Computed values

According to HSE06, neutral antisite germanium on the silicon sublattice (GeSi) in La2Fe2GeSi (P4mm) (calculated in a cell of 24 atoms) has a density of electronic states g(E) within roughly 0.4 eV on either side of the Fermi level of 0.642 states/eV per atom.